DFT results

| Crystal | Case | Functional | Remark | m_h* (harmonic average over directions) [m_e] |
|---|---|---|---|---|
| monoclinic aluminium niobate | +1.5% shear strain between [100] and [010] | DFT (PBEsol) | doubtful | 2.841 |